First-principles data

r2SCAN gives Sr5Ge2Sb (I4/mcm) a ΔEf of -0.87 eV per atom. MS2 gives rock-salt SnTe (Fm-3m) a ΔEf of -0.25 eV per atom. Experiment gives it a formation enthalpy of -61.9 kJ/mol (298.15 K). r2SCAN gives Ca5TaN4F2 (Amm2) a ΔEf of -1.95 eV per atom. r2SCAN+rVV10 gives orthorhombic Mn3Se4V (Cmm2, no. 35) a ΔEf of -0.80 eV per atom. r2SCAN predicts that CrGeOS (P1) has a ΔEf of -0.93 eV per atom. r2SCAN gives Sm3NiSi2 (Pnma) a ΔEf of -0.75 eV per atom. r2SCAN+rVV10 gives Rb2TcS3 (C2/m) a ΔEf of -1.00 eV per atom. r2SCAN gives monoclinic Cu3F8Na (C2/m, no. 12) a ΔEf of -2.02 eV per atom. r2SCAN0 predicts that L12 CoPt3 has a ΔEf of -0.42 eV per atom. r2SCAN predicts that monoclinic AgLi3Np2Se6 (C2/m, no. 12) has a ΔEf of -1.39 eV per atom. r2SCAN+rVV10 gives Ba8As3P2 (P2/m) a ΔEf of -1.18 eV per atom. r2SCAN0 predicts that monoclinic NaO4V2 (C2/c, no. 15) has a ΔEf of -2.72 eV per atom. r2SCAN+rVV10 predicts that hexagonal Ba5P3 (P63/mcm, no. 193) has a ΔEf of -1.19 eV per atom. r2SCAN gives CrSb2 (P-1) a ΔEf of 0.06 eV per atom. r2SCAN+rVV10 predicts that Ba2MgIr (R3m) has a ΔEf of -0.16 eV per atom. r2SCAN+rVV10 gives Cs8I4Br3 (C2/m) a ΔEf of -1.72 eV per atom.